compound & system & functional & lowest Wiberg index of any nickel–chlorine bond & largest Ni–Cl Wiberg bond order & Ni–OH₂ bond order (Wiberg) \\
\hline
monoanion [NiCl$_4$(H$_2$O)$_2$]⁻ in water solution & six-coordinate octahedral, total spin 1/2 & ωB97M-V/SMD//B3LYP-D4 with no outer waters & 0.39 & 0.41 & 0.15 \\